Compound & Space group & Case & Method & Result \\
\hline
SrMg$_{2}$P$_{2}$ & P$\bar{3}$m1 & (10$\bar{1}$2) slab, P-terminated, with Mg beneath & DFT-r2SCAN & P surface-atom displacement along the outward normal, referenced to the slab center -0.11 angstrom \\
SrYScTe$_{4}$ & P2/m & (111) slab, Te-terminated, with SrYScTe$_{2}$ beneath & r2SCAN+rVV10 & Te surface-atom displacement along the outward normal, referenced to the slab center -0.01 angstrom \\
NiMnSe$_{2}$ & P$\bar{3}$m1 & (10$\bar{1}$0) slab, Se-terminated, with NiMn beneath & DFT-r2SCAN & Se surface-atom displacement along the outward normal, referenced to the slab center -0.02 angstrom \\
Ti$_{3}$Se$_{4}$ & P6$_{3}$/m & (11$\bar{2}$0) slab, terminated by a half-occupied layer of Se, with Ti beneath & DFT-r2SCAN & Se surface-atom displacement along the outward normal, referenced to the slab center 0.14 angstrom \\
Bi$_{2}$AlSe$_{2}$BrCl$_{4}$ & P$\bar{1}$ & (101) slab, terminated by a half-occupied layer of Br, with Cl beneath & r2SCAN+rVV10 & Br surface-atom displacement along the outward normal, referenced to the slab center 0.07 angstrom \\
AgInTeSe & Cc & (010) slab, InTeSe-terminated, with Ag beneath & r2SCAN+rVV10 & Se surface-atom displacement along the outward normal, referenced to the slab center 0.40 angstrom; Te surface-atom displacement along the outward normal, referenced to the slab center 0.05 angstrom; In surface-atom displacement along the outward normal, referenced to the slab center -0.66 angstrom \\
RbVO$_{3}$ & Pbcm & (100) slab, Rb-terminated, with O beneath & DFT-r2SCAN & Rb surface-atom displacement along the outward normal, referenced to the slab center -0.35 angstrom \\
WMn$_{2}$B$_{4}$ & Immm & (011) slab, B-terminated, with B and Mn beneath & DFT-r2SCAN & B surface-atom displacement along the outward normal, referenced to the slab center -0.09 angstrom \\
Sr$_{2}$Cu(BO$_{3}$)$_{2}$ & P2$_{1}$/c & (001) slab, terminated by a half-occupied layer of Cu, with O beneath & DFT-r2SCAN & Cu surface-atom displacement along the outward normal, referenced to the slab center -0.58 angstrom \\
SrCu$_{2}$Si & R$\bar{3}$m & (10$\bar{1}$4) slab, Cu-terminated, with SrSi beneath & DFT-r2SCAN & Cu surface-atom displacement along the outward normal, referenced to the slab center -0.20 angstrom \\
CsSb$_{2}$F$_{7}$ & C2/c & (100) slab, terminated by a half-occupied layer of Cs, with F beneath & DFT-r2SCAN & Cs surface-atom displacement along the outward normal, referenced to the slab center -0.42 angstrom \\
corundum-type In$_{2}$S$_{3}$ & - & (0001) slab, In-terminated, with 3 S beneath & DFT-r2SCAN & In surface-atom displacement along the outward normal, referenced to the slab center -1.58 angstrom \\
Sc6Ni5 & Immm & (001) surface, ending in half a plane of Sc2Ni over Sc2Ni and Ni & DFT-r2SCAN & Sc surface-atom displacement along the outward normal, referenced to the slab center -0.13 angstrom; Ni surface-atom displacement along the outward normal, referenced to the slab center -0.36 angstrom \\
MgCd$_{2}$Se$_{2}$S & Cmc2$_{1}$ & (110) slab, MgCdSeS-terminated, with CdSe beneath & r2SCAN+rVV10 & Se surface-atom displacement along the outward normal, referenced to the slab center 0.19 angstrom; Cd surface-atom displacement along the outward normal, referenced to the slab center -0.45 angstrom; S surface-atom displacement along the outward normal, referenced to the slab center 0.10 angstrom; Mg surface-atom displacement along the outward normal, referenced to the slab center -0.47 angstrom \\
Ni$_{2}$Pt & C2/m & (100) slab, terminated by a half-occupied layer of Ni, with NiPt beneath & DFT-r2SCAN & Ni surface-atom displacement along the outward normal, referenced to the slab center -0.19 angstrom \\
CsCuBr3 & C2221 & (011) surface, ending in Br over Cu (out of CuBr), half a plane of Br, Br (out of CuBr) and Br & r2SCAN+rVV10 & Br surface-atom displacement along the outward normal, referenced to the slab center 0.17 angstrom \\
SrMgAsF & P4/nmm & (102) slab, MgF-terminated, with As beneath & DFT-r2SCAN & Mg surface-atom displacement along the outward normal, referenced to the slab center 0.03 angstrom; F surface-atom displacement along the outward normal, referenced to the slab center -0.12 angstrom \\
Cd4TeSeS2 & I-42m, No. 121 & (1 0 2) face, outermost layer Cd, subsurface Cd2TeSeS2 & r2SCAN+rVV10 & Cd surface-atom displacement along the outward normal, referenced to the slab center -0.57 angstrom \\
Heusler LuPd$_{2}$In & - & (111) slab, terminated by a half-occupied layer of In, with Pd beneath & DFT-r2SCAN & In surface-atom displacement along the outward normal, referenced to the slab center -0.14 angstrom \\
La2OSe2 & Pnma & (101) surface, ending in Se (out of LaSe) over La (out of LaSe) and Se & r2SCAN+rVV10 & Se surface-atom displacement along the outward normal, referenced to the slab center -0.19 angstrom \\
Cs$_{4}$B$_{9}$S$_{9}$ & P$\bar{1}$ & (001) slab, Cs-terminated, with S beneath & DFT-r2SCAN & Cs surface-atom displacement along the outward normal, referenced to the slab center -0.08 angstrom \\
Y2Fe2B2C & C2/m & (20-1) surface, ending in B over Fe & DFT-r2SCAN & B surface-atom displacement along the outward normal, referenced to the slab center -0.16 angstrom \\
6H-Ba$_{3}$CoSb$_{2}$O$_{9}$ & - & (10$\bar{1}$0) slab, terminated by a half-occupied layer of Ba$_{2}$Co$_{2}$, with O beneath & r2SCAN+U & Co surface-atom displacement along the outward normal, referenced to the slab center -0.62 angstrom; Ba surface-atom displacement along the outward normal, referenced to the slab center -0.03 angstrom \\
LiSr$_{2}$NH$_{2}$ & Pnma & (001) slab, terminated by H (out of LiH), with Li (out of LiH) and Sr beneath & DFT-r2SCAN & H surface-atom displacement along the outward normal, referenced to the slab center -0.35 angstrom \\
MnSeO$_{3}$ & P2$_{1}$/c & (010) slab, terminated by Se (out of SeO), with a half-occupied layer of Mn$_{2}$O$_{4}$, O (out of SeO), O, Mn, O, SeO, SeO, O, Mn, O and SeO beneath & r2SCAN+U & Se surface-atom displacement along the outward normal, referenced to the slab center -0.30 angstrom \\
Cu2MnSiSe4 & Pmn21 & (110) surface, ending in MnSe over CuSe & DFT-r2SCAN & Se surface-atom displacement along the outward normal, referenced to the slab center 0.07 angstrom; Mn surface-atom displacement along the outward normal, referenced to the slab center -1.15 angstrom \\
P$_{2}$Se$_{2}$O$_{9}$ & Cc & (010) slab, terminated by O (out of SeO$_{2}$), with SeO (out of SeO$_{2}$) and PO beneath & DFT-r2SCAN & O surface-atom displacement along the outward normal, referenced to the slab center 0.02 angstrom \\
Ba$_{2}$CrNbO$_{6}$ & P6$_{3}$/mmc & (10$\bar{1}$0) slab, terminated by 2 O, with a half-occupied layer of Ba$_{2}$Cr$_{4}$O$_{2}$ and 4 O beneath & r2SCAN+U & O surface-atom displacement along the outward normal, referenced to the slab center -0.13 angstrom \\
LaCuTeS & P21/c & (010) surface, ending in S over Cu & DFT-r2SCAN & S surface-atom displacement along the outward normal, referenced to the slab center -0.16 angstrom \\
FeCo$_{3}$Al$_{2}$ & P4/mmm & (100) slab, terminated by a half-occupied layer of FeAl$_{2}$, with 3 Co beneath & DFT-r2SCAN & Fe surface-atom displacement along the outward normal, referenced to the slab center -0.04 angstrom; Al surface-atom displacement along the outward normal, referenced to the slab center -0.09 angstrom \\
In$_{6}$Bi & R$\bar{3}$ & (10$\bar{1}$0) slab, In-terminated, with In and In beneath & DFT-r2SCAN & In surface-atom displacement along the outward normal, referenced to the slab center -0.38 angstrom \\
C$_{4}$H$_{12}$N$_{2}$O$_{6}$V$_{2}$ & P2$_{1}$/c & (101) slab, terminated by a half-occupied layer of O$_{2}$H$_{2}$, with H (out of VCNH), H (out of COH$_{3}$), COH$_{2}$ (out of COH$_{3}$), VCN (out of VCNH), a half-occupied layer of O$_{2}$H$_{2}$ and O$_{2}$H$_{2}$ beneath & r2SCAN+U+rVV10 & H surface-atom displacement along the outward normal, referenced to the slab center 0.24 angstrom; O surface-atom displacement along the outward normal, referenced to the slab center -0.11 angstrom \\